an O vacancy with added F near the interface of amorphous Al2O3 on amorphous SiO2, 0.5 Å into the amorphous Al2O3 from interface 2 by HISS (remark: one site in one model; includes a wider rearrangement of the stack; a lower structure may be missing; not checked against measurements) => passivation reaction energy (negative if exothermic) exchanging atoms with F2 molecules (Fermi level at mid-gap of amorphous Al2O3) -5.55 eV, passivation reaction energy (negative if exothermic) from HF, releasing 1/2 H2 (Fermi level at mid-gap of amorphous Al2O3) -2.51 eV
V_O–F complex near the o-Hf₀.₅Zr₀.₅O₂(100)/a-SiO₂ interface, in orthorhombic Hf₀.₅Zr₀.₅O₂, 5.9 Å from interface 1 by HSE06 (remark: one site in one model; not checked against measurements) => passivation reaction energy (negative if exothermic) exchanging atoms with F2 molecules (Fermi level at mid-gap of orthorhombic Hf0.5Zr0.5O2) -5.28 eV, passivation reaction energy (negative if exothermic) from HF, releasing 1/2 H2 (Fermi level at mid-gap of orthorhombic Hf0.5Zr0.5O2) -2.37 eV
F-decorated O vacancy near the SiO₂/Si(001) interface in model 3, d_int = 5.6 Å (in a-SiO₂, from interface #1) by HISS (remark: one site in one model; not checked against measurements) => passivation reaction energy (negative if exothermic) exchanging atoms with F2 molecules (Fermi level at mid-gap of Si) -4.58 eV, passivation reaction energy (negative if exothermic) from HF, releasing 1/2 H2 (Fermi level at mid-gap of Si) -1.54 eV
a regular Si-Si bond with added 2 F near the interface of SiO2 on Si0.5Ge0.5(001) strained to Si, 1.6 Å into the Si0.5Ge0.5 from interface 1 by r2SCAN (remark: one site in one model; its depth differs with its charge; not checked against measurements) => passivation reaction energy (negative if exothermic) exchanging atoms with F2 molecules (Fermi level at mid-gap of Si0.5Ge0.5) -8.10 eV, passivation reaction energy (negative if exothermic) from 2 HF, releasing H2 (Fermi level at mid-gap of Si0.5Ge0.5) -2.46 eV
F-decorated V_O near the interface between Al₂O₃ and GaN(0001), depth 4.8 Å in a-Al₂O₃ from interface 1 with the Ga face (0001) of GaN by HSE06 (remark: one site in one model; a lower state of another sort isn't counted; a lower structure may be missing; not checked against measurements) => passivation reaction energy (negative if exothermic) exchanging atoms with F2 molecules (Fermi level at mid-gap of GaN) -5.60 eV, passivation reaction energy (negative if exothermic) from HF, releasing 1/2 H2 (Fermi level at mid-gap of GaN) -2.69 eV
nitrogen vacancy with added fluorine near the interface of pseudomorphic Al₀.₂₅Ga₀.₇₅N on GaN(0001), 1.6 Å into the Al0.25Ga0.75N from interface 2, the N face, (000-1), of GaN against Al0.25Ga0.75N by HISS (remark: one site in one model; not checked against measurements) => passivation reaction energy (negative if exothermic) exchanging atoms with F2 molecules (Fermi level at mid-gap of GaN) -5.03 eV, passivation reaction energy (negative if exothermic) from HF, releasing 1/2 H2 (Fermi level at mid-gap of GaN) -1.99 eV
O vacancy with added 2 F near the interface of HfO2/SiO2 on Si(001), in amorphous SiO₂, 0.1 Å from interface 1, where the upper (001) face of Si meets SiO₂ by HSE06 (remark: one site in one model; not checked against measurements) => passivation reaction energy (negative if exothermic) exchanging atoms with F2 molecules (Fermi level at mid-gap of Si) -7.75 eV, passivation reaction energy (negative if exothermic) from 2 HF, releasing H2 (Fermi level at mid-gap of Si) -1.94 eV
O vacancy with added 2 F near the interface of SiO2 on the polar faces of 4H-SiC, 5.0 Å into the a-SiO₂ from interface 1, (0001) Si face of 4H-SiC in contact with SiO₂ by HISS (remark: one site in one model; not checked against measurements) => passivation reaction energy (negative if exothermic) exchanging atoms with F2 molecules (Fermi level at mid-gap of 4H-SiC) -10.50 eV, passivation reaction energy (negative if exothermic) from 2 HF, releasing H2 (Fermi level at mid-gap of 4H-SiC) -4.42 eV
an O vacancy with added 2 F near the interface of SiO2 on GaN(1-100), 0.7 Å into the amorphous SiO2 from interface 1 by HISS (remark: one site in one model; not checked against measurements) => passivation reaction energy (negative if exothermic) exchanging atoms with F2 molecules (Fermi level at mid-gap of GaN) -8.57 eV, passivation reaction energy (negative if exothermic) from 2 HF, releasing H2 (Fermi level at mid-gap of GaN) -2.49 eV
a P vacancy with added F near the interface of Al2O3 on In-terminated InP(001), 2.0 Å into the InP from interface 1, the upper cation-terminated (001) face of InP against Al2O3 by HSE06 (remark: one site in one model; includes a wider rearrangement of the stack; its depth differs with its charge; not checked against measurements) => passivation reaction energy (negative if exothermic) exchanging atoms with F2 molecules (Fermi level at mid-gap of InP) -3.95 eV, passivation reaction energy (negative if exothermic) from HF, releasing 1/2 H2 (Fermi level at mid-gap of InP) -1.05 eV
Si dangling bond (backed by three Si) with added F near the interface of SiO2 on Si0.75Ge0.25(001) strained to Si, depth in Si₀.₇₅Ge₀.₂₅ = 0.8 Å, relative to interface 2 by r2SCAN (remark: one site in one model; the site was built around H, so may be tight; a lower structure may be missing; not checked against measurements) => passivation reaction energy (negative if exothermic) exchanging atoms with F2 molecules (Fermi level at mid-gap of Si0.75Ge0.25) -4.80 eV, passivation reaction energy (negative if exothermic) from HF, releasing 1/2 H2 (Fermi level at mid-gap of Si0.75Ge0.25) -1.98 eV
an O vacancy with added F near the interface of amorphous Al2O3 on SnO(001), 1.1 Å into the amorphous Al2O3 from interface 1 by r2SCAN+rVV10 (remark: one site in one model; not checked against measurements) => passivation reaction energy (negative if exothermic) exchanging atoms with F2 molecules (Fermi level at mid-gap of SnO) -6.04 eV, passivation reaction energy (negative if exothermic) from HF, releasing 1/2 H2 (Fermi level at mid-gap of SnO) -3.23 eV
V_O–2F complex near the o-HfO₂(100)/a-SiO₂ interface, in orthorhombic HfO₂, 0.7 Å from interface 1 by HSE06 (remark: one site in one model; a lower state of another sort isn't counted; includes a wider rearrangement of the stack; not checked against measurements) => passivation reaction energy (negative if exothermic) exchanging atoms with F2 molecules (Fermi level at mid-gap of orthorhombic HfO2) -7.01 eV, passivation reaction energy (negative if exothermic) from 2 HF, releasing H2 (Fermi level at mid-gap of orthorhombic HfO2) -1.20 eV
As dangling bond (backed by two Ga) with added F near the interface of Al2O3 on As-terminated GaAs(001), d = 0.7 Å into GaAs, interface 1: upper As-term. GaAs(001)/Al₂O₃ by r2SCAN (remark: one site in one model; the site was built around H, so may be tight; a lower structure may be missing; the passivant doesn't stay bonded at the defect; the defect moves or rebonds away from this site; not checked against measurements) => passivation reaction energy (negative if exothermic) exchanging atoms with F2 molecules (Fermi level at mid-gap of GaAs) -4.85 eV, passivation reaction energy (negative if exothermic) from HF, releasing 1/2 H2 (Fermi level at mid-gap of GaAs) -2.03 eV
N replacing O, plus added F, near the interface of an amorphous SiO₂ layer on amorphous InGaZnO₄, d_int = 1.3 Å (in a-InGaZnO₄, from interface #1) by r2SCAN (remark: one site in one model; includes a wider rearrangement of the stack; a lower state of another sort isn't counted; an unsure charge correction; its depth differs with its charge; not checked against measurements) => passivation reaction energy (negative if exothermic) exchanging atoms with F2 molecules (Fermi level at mid-gap of amorphous InGaZnO4) -3.88 eV, passivation reaction energy (negative if exothermic) from HF, releasing 1/2 H2 (Fermi level at mid-gap of amorphous InGaZnO4) -1.06 eV
•N≡Si2Ga dangling bond with an added F, near the interface of Si₃N₄ on polar-face Al₀.₂₅Ga₀.₇₅N, 1.4 Å into amorphous Si₃N₄ from interface 1 (metal-polar Al₀.₂₅Ga₀.₇₅N(0001)/Si₃N₄) by r2SCAN (remark: one site in one model; the site was built around H, so may be tight; a lower structure may be missing; the passivant doesn't stay bonded at the defect; the defect moves or rebonds away from this site; not checked against measurements) => passivation reaction energy (negative if exothermic) exchanging atoms with F2 molecules (Fermi level at mid-gap of Al0.25Ga0.75N) -1.34 eV, passivation reaction energy (negative if exothermic) from HF, releasing 1/2 H2 (Fermi level at mid-gap of Al0.25Ga0.75N) 1.48 eV
a Si dangling bond (backed by two Si and one O) with added F near the interface of Hf0.5Zr0.5O2/SiO2 on Si(001), 0.5 Å into the Si from interface 4, the lower (001) face of Si against SiO2 by HISS (remark: one site in one model; the site was built around H, so may be tight; a lower structure may be missing; not checked against measurements) => passivation reaction energy (negative if exothermic) exchanging atoms with F2 molecules (Fermi level at mid-gap of Si) -5.70 eV, passivation reaction energy (negative if exothermic) from HF, releasing 1/2 H2 (Fermi level at mid-gap of Si) -2.66 eV
O vacancy with added 2 F near the interface of Al₂O₃ on 4H-SiC(0001), 0.8 Å into the a-Al₂O₃ from interface 1, (0001) Si face of 4H-SiC in contact with Al₂O₃ by HSE06 (remark: one site in one model; includes a wider rearrangement of the stack; not checked against measurements) => passivation reaction energy (negative if exothermic) exchanging atoms with F2 molecules (Fermi level at mid-gap of 4H-SiC) -9.19 eV, passivation reaction energy (negative if exothermic) from 2 HF, releasing H2 (Fermi level at mid-gap of 4H-SiC) -3.38 eV